{"compound": "potassium tin arsenide (KSnAs)", "space_group": "P6₃mc", "system": "under biaxial strain of +2% in the (101̄0) plane", "method": "SCAN", "orientationally averaged effective hole mass (harmonic average) [m₀]": 0.358, "ΔE vs. the undeformed cell [meV/atom]": 4.411, "half-trace of the in-plane stress tensor (compression negative) [GPa]": 1.097}
{"compound": "LaAu₂Zn₂ intermetallic", "space_group": "I4/mmm", "method": "HSE06", "E_form [eV per atom]": -0.59}
{"compound": "K2SnHfSe4", "space_group": "Imma", "method": "PBEsol", "E_form [eV per atom]": -1.09}
{"compound": "Ga₅Al₃Se₇S", "space_group": "P3m1", "system": "at p = 1.5 GPa", "method": "DSH", "calculated smallest valence-to-conduction band gap at the same k-point [eV]": 2.199}
{"compound": "Co₃Pd intermetallic", "space_group": "P6̄m2", "system": "FM spin arrangement", "method": "HSE06", "density of states within about 0.2 eV of the Fermi energy [states/eV per atom]": 0.306, "spin polarization near E_F [%]": -38.11, "highest spin moment of any atom [μB]": 1.945}
{"compound": "tantalum tungsten silicide (TaW₃Si₈)", "space_group": "C2/m", "method": "PBEsol", "E_form [eV per atom]": -0.46}
{"compound": "ZrPtSnSe6", "space_group": "P3m1", "method": "rev-vdW-DF2", "crystallographic density D_x [g/cm3]": 6.750, "avg. NN distance r_NN [Å]": 2.657, "length of lattice vector a [Å]": 3.795, "lattice parameter c [Å]": 17.33, "⟨d⟩ from the Pt site to its 6 NNs [Å]": 2.539}
{"compound": "barium lutetium copper telluride (BaLuCuTe₃)", "space_group": "Cmcm", "method": "WC", "calculated smallest valence-to-conduction band gap at the same k-point [eV]": 0.786}
{"compound": "Hg2Zn3S5", "space_group": "R3m", "method": "PET-OMAD-S (machine-learned potential)", "lowest zone-center optical phonon frequency (negative if imaginary) [1/cm]": 23.98}
{"compound": "SiGe", "space_group": "P4̄m2", "method": "PET-OMat-S (machine-learned potential)", "volume [Å3/atom]": 22.0}
{"compound": "Ba₂Cd₄Si₃GeO₁₄", "space_group": "Pm", "method": "r2SCAN", "crystallographic density D_x [g/cm3]": 4.742, "avg. NN distance r_NN [Å]": 1.829, "length of lattice vector a [Å]": 8.004, "b [Å]": 6.930, "lattice parameter c [Å]": 8.033, "conventional-cell β [°]": 119.7}
{"compound": "Ta2Se", "space_group": "P4/nmm", "system": "-3% biaxial strain in the (001) plane", "method": "vdW-DF", "density of states within about 0.2 eV of the Fermi energy [states/eV per atom]": 0.716}
{"compound": "HfRuIn₅ intermetallic", "space_group": "P4/mmm", "method": "r2SCAN+rVV10", "E_form [eV per atom]": -0.17}
{"compound": "InVO4", "space_group": "Cmcm", "method": "r2SCAN", "orientationally averaged effective hole mass (harmonic average) [m₀]": 1.430}
{"compound": "Nb₂Mn₃Rh intermetallic", "space_group": "P6₃/mmc", "method": "r2SCAN-L", "density of states within about 0.4 eV of the Fermi energy [states/eV per atom]": 1.089}
{"compound": "RuIrNi₃Al₅ intermetallic", "space_group": "P4mm", "system": "(001)-plane biaxial strain: +3%, cell clamped out of plane", "method": "PET-OMAD-S (machine-learned potential)", "ΔE vs. the undeformed cell [meV/atom]": 25.47, "half-trace of the in-plane stress tensor (compression negative) [GPa]": 10.32}
{"compound": "GeSnO₄", "space_group": "C2", "method": "LDA", "remark": "doubtful", "orientationally averaged effective hole mass (harmonic average) [m₀]": 4.565}
{"compound": "Zr6C3N2", "space_group": "C2/m", "method": "PBEsol", "E_form [eV per atom]": -1.33}
{"compound": "InBNP", "space_group": "C2/m", "method": "HSE03", "calculated VBM–CBM gap [eV]": 1.62}
{"compound": "GeBi₂Sb₂Te₇", "space_group": "P3̄m1", "method": "LDA", "remark": "without LO-TO splitting", "top zone-centre optical mode [1/cm]": 168}
{"compound": "Ni₄Pt₄Cu intermetallic", "space_group": "I4/mmm", "method": "r2SCAN", "net magnetic moment μ [μ_B/atom]": 0.52}
{"compound": "Fe₃PdNi₁₂ intermetallic", "space_group": "P4/mmm", "system": "strained +4.5% in shear between [001] and [110]", "method": "BEEF-vdW", "net magnetic moment μ [μ_B/atom]": 1.01}
{"compound": "Zn8AlGa", "space_group": "C2/m", "system": "-1% biaxial strain in the (001) plane", "method": "HISS", "volume [Å3/atom]": 15.1}
{"compound": "PdSiTe", "space_group": "Pca2₁", "method": "SCAN", "density of states within about 0.4 eV of the Fermi energy [states/eV per atom]": 0.178}